First-principles data

compound & symmetry & case & functional & remark & work function φ [eV] \\
\hline
Sc$_2$TiZn$_6$(10-10) surface & P6/mmm, hexagonal & 12.8 Å film & HSE06 hybrid DFT & - & 4.3 \\
Zr6IrCu5 & Cmmm & (010) surface, 20.4 Å film & HSE06 hybrid DFT & - & 3.7 \\
Hf$_2$Au$_3$Cu & - & slab model of the (110) surface, about 7 Å thick & r2SCAN meta-GGA & - & 4.4 \\
Au$_2$Ag$_7$Ga$_2$(010) surface & C2/m, monoclinic & 8.0 Å film & HSE06 hybrid DFT & - & 4.3 \\
Co$_3$PdNi$_3$(100) surface & I4mm, tetragonal & 6.3 Å film & GGA-PBEsol & - & 4.7 \\
Fe$_2$Pd$_6$Au(001) surface & Fmmm, orthorhombic & 11.7 Å film & r2SCAN meta-GGA & - & 4.7 \\
TiVS$_3$(100) surface & P2$_1$/m, monoclinic & 11.4 Å film & r2SCAN meta-GGA & doubtful & 5.0 \\
MoMn$_2$Al & - & slab model of the (110) surface, about 8 Å thick, with Sn for the outermost Al & r2SCAN meta-GGA & doubtful & 4.4 \\